DFT results

We ran vdW-DF-cx on Pt4PdNi3Ge8 [Cm] and found that its density of states within about 0.4 eV of the Fermi level is 0.304 states/eV per atom.
When a neutral Cu vacancy defect (site 2 of 3) in Sr2Cu4GeP3 [P-4m2] (40 atoms per supercell) is calculated with MS-B86bl, the density of states within about 0.4 eV of the Fermi level is 0.325 states/eV per atom.
We ran optB88-vdW on a neutral In-on-As antisite in InGa2N2As [P3m1] (24-atom cell) and found that its density of states within about 0.4 eV of the Fermi level is 0.089 states/eV per atom.
We ran DFT (r2SCAN) on an Ir-for-Ni substitution in awaruite (Ni3Fe) (substituted fraction x = 1/24) and found that its density of states within about 0.4 eV of the Fermi level is 0.593 states/eV per atom, its spin polarisation near the Fermi level is -54.95 % and its largest spin moment on one atom is 3.219 μB.
We ran DFT (PBEsol) on a neutral Al vacancy defect (site 3 of 3) in Ba2GaAl4Si3 [P-4m2] (40 atoms per supercell) and found that its density of states within about 0.4 eV of the Fermi level is 0.308 states/eV per atom.
We ran DFT (PBEsol) on a Ni-for-Si substitution in Fe2Al3Si [Fd-3m] (substituted fraction x = 1/4) and found that its density of states within about 0.4 eV of the Fermi level is 0.683 states/eV per atom.
When a Bi-for-Sn substitution (site 3 of 3) in Sn5Se7 [C2/m] (dopant: Bi, 20%) is calculated with DFT (PBEsol), the density of states within about 0.4 eV of the Fermi level is 0.340 states/eV per atom.
When an Al-for-B substitution in Pt3B [P2221] (substituted fraction x = 1/8) is calculated with DFT (PBEsol), the density of states within about 0.4 eV of the Fermi level is 0.495 states/eV per atom.
When a neutral Ag-on-In antisite (site 1 of 2) in Au12AgIn3 [Amm2] (32 atoms per supercell) is calculated with DFT (PBEsol), the density of states within about 0.4 eV of the Fermi level is 0.303 states/eV per atom.
We ran rVV10 on an Au-for-Ir substitution (next to 3 In and 6 Y) in Y3Ir2In4 [P-6] (dopant: Au, 25%) and found that its density of states within about 0.4 eV of the Fermi level is 0.533 states/eV per atom.
When a Hf-for-Ti substitution (15-fold site) in Ti5Sn3 [P63/mcm] (substituted fraction x = 1/20) is calculated with HISS, the density of states within about 0.4 eV of the Fermi level is 0.445 states/eV per atom.
When Ge substituting for Si (site 3 of 3) in Ti3MoSi4 [Cmc21] (6.25% Ge) is calculated with mBEEF, the density of states within about 0.4 eV of the Fermi level is 0.558 states/eV per atom.
When a Co-for-Ni substitution in CaNiN [P42/mmc] (substituted fraction x = 1/8) is calculated with DFT (r2SCAN), the density of states within about 0.4 eV of the Fermi level is 0.438 states/eV per atom, the spin polarisation near the Fermi level is 7.57 % and the largest spin moment on one atom is 1.200 μB.
When Cr substituting for V in Ta2V3Mo [R-3m] (1 in 12) is calculated with rMS-RPBEl (remark: doubtful: the average over energy may be far from the value at the Fermi level itself, and can even change the other way), the density of states within about 0.4 eV of the Fermi level is 0.622 states/eV per atom.
When a Co-for-Ni substitution in Hf2TiNi4Si4 [Immm] (substituted fraction x = 1/12) is calculated with DFT (r2SCAN), the density of states within about 0.4 eV of the Fermi level is 0.393 states/eV per atom.
When Zr3AlC2 MAX phase is calculated with GAM, the density of states within about 0.4 eV of the Fermi level is 0.302 states/eV per atom.